Calculated properties

diamond-cubic Ge (Fd-3m), Si on Ge's site next to interstitial Li, at the measured lattice, charge +1, C2v symmetry, local vibrational mode: the 2nd highest of 6; hybrid DFT (HSE06); vibrational wavenumber in the harmonic approximation using a cell with 64 sites and a single k point 401 1/cm
the aqueous cleavage of the Si-Sb bond of Si(OH)3-SbH2 (a cluster model of antimony-doped silicon) by F⁻, 3 further explicit waters, etchant at 1 mol/L, associative path; ωB97M-V/SMD//B3LYP-D4 (remark: this method missed its lab check); free energy of activation ΔG$_{act}$ (25 °C, max. rise from reactants or any prior minimum) 36.8 kJ/mol; log10 of the pseudo-first-order Eyring rate constant per bond in s⁻¹ at 25 °C and 1 mol/L etchant 6.3; log_10 of the second-order transition-state theory rate constant per bond in M⁻¹ s⁻¹ (25 °C, dilute limit) 6.3
4H-SiC, B replacing Si neighboring vanadium replacing Si, 4H polytype, charge -1, spin 1/2, on the hexagonal site of Si and the quasi-cubic site of Si, about C1 symmetry, nucleus: Si with 4 C at 1.85 to 1.89 Å, 3.11 Å from the atom with the most spin; r²SCAN on HSE06 geometries; N↑ − N↓ in the atom's Voronoi cell 0.012 electrons
alpha-quartz SiO$_2$, F$_{O}$–S$_{O}$ pair, net spin 1 μB at charge 0 and 0 μB at charge -1, in a metastable form at charge -1; r²SCAN + one-dimensional multiphonon theory with HSE06 coupling (remark: one charge is never the lowest (negative U); one vibration describes it poorly; from an extrapolated curve; other routes probably dominate; such values missed their lab check badly, and real capture can be far faster); direct multiphonon hole capture cross-section at room temperature, charge state -1 1.8e-19 cm²
Pt(111) surface with a 1/4 ML (2×2) oxygen overlayer in fcc hollow sites, C atom (in C8H10O2Ru; bonded to 3 C and Ru; one of 2 alike) of the adsorbed product of the step Ru(dmbd)(CO)3 → Ru(dmbd)(CO)2* + CO* (dmbd = 2,3-dimethylbutadiene), coverage 0.94 per nm²; RPBE ΔSCF on r²SCAN+rVV10 geometries (remark: its lab check passed, but had no case like this; the program warned about the relaxation's electronic state; the product may have lower forms); C 1s core-level binding energy relative to E$_F$ (calibrated against one experimental peak) 284.71 eV
reaction HCOOH* → HCO* + OH* on Ru(0001) precovered with 1.3 dmpd per nm², 1.59 nm² cell, dmpd: 2,4-dimethylpentadienyl; harmonic transition-state theory on RPBE//rev-vdW-DF2 (remark: an adsorbed state may be short-lived); base-10 logarithm of the per-site reverse rate constant in s⁻¹ at 300 °C and unit coverages 5.0
gaseous BH(AsH3), name: (arsine)hydridoboron; binary-encounter-Bethe (BEB) theory on G0W0 levels//ωB97X-D3(BJ) (remark: not checked against measurements; a ground state's spin is unsure; a species has a lower, rearranged form); electron energy at which the ionization cross section peaks 56 eV
SnS-type PbSnSeTe monolayer with Sn and Se on top and Pb and Te on the bottom, uniform polarization reversal at fixed lattice, s is the path length over all atoms; r²SCAN+rVV10 (remark: not checked against measurements); armchair-direction polar displacement of the metals at reaction coordinate s = 0.11 Å 0.29 Å; armchair-direction polar displacement of the metals at reaction coordinate s = 0.29 Å 0.19 Å; armchair-direction polar displacement of the metals at reaction coordinate s = 0.42 Å 0.10 Å; armchair-direction polar displacement of the metals at reaction coordinate s = 0.56 Å -0.01 Å; armchair-direction polar displacement of the metals at reaction coordinate s = 0.68 Å -0.11 Å; armchair-direction polar displacement of the metals at reaction coordinate s = 0.8 Å -0.18 Å